| compound | symmetry | case | functional | remark | isotropic ¹³⁹La hyperfine coupling a [MHz] | axial ¹³⁹La hyperfine coupling b (A∥ = a + 2b) [MHz] |
|---|---|---|---|---|---|---|
| hexagonal La2O3 | P-3m1 | Al on La's site next to Sr on La's site, charge 0, spin 1/2, about C1 symmetry, nucleus: La with 7 O at 2.35 to 2.76 Å, 2.75 Å from the atom with the most spin | DD-PBE0 on HSE06 geometries | a lower, rearranged state exists; the isotropic part lacks core polarization | -18.7 | 0.47 |
| Hf1 O4 Zr1 | Pc, no. 7 | lanthanum at the hafnium position adjacent to the oxygen vacancy (LaHf–VO), polar orthorhombic phase, Hf and Zr in alternate (001) planes, charge -2, spin 1/2, on the O site with 2 Hf and 1 Zr at a mean 2.11 Å, about C1 symmetry, nucleus: La with 7 O at 2.33 to 2.89 Å, part of the defect, 3.53 Å from the atom with the most spin | PBEsol on HSE06 geometries | hardly checked against measurements for such a metal; the isotropic part lacks core polarization | -17.0 | 6.74 |
| ferroelectric orthorhombic HfO2 | - | lanthanum at the hafnium position (LaHf), charge +2, spin 3/2, about C1 symmetry, nucleus: La with 8 O at 2.28 to 2.95 Å, part of the defect, 4.67 Å from the atom with the most spin | DD-PBE0 on HSE06 geometries | a lower, rearranged state exists; the ground state is unsure; the defect's images may have set the spin's place; the electron may be partly the host's own; the isotropic part lacks core polarization | 44.5 | 13.9 |
| baddeleyite (ZrO2) | - | lanthanum at the zirconium position adjacent to the oxygen vacancy (LaZr–VO), charge -2, spin 1/2, on the O site with 3 Zr at a mean 2.09 Å, about C1 symmetry, nucleus: La with 7 O at 2.26 to 3.16 Å, part of the defect, 3.57 Å from the atom with the most spin | PBEsol on HSE06 geometries | hardly checked against measurements for such a metal; the isotropic part lacks core polarization | 21.7 | 6.51 |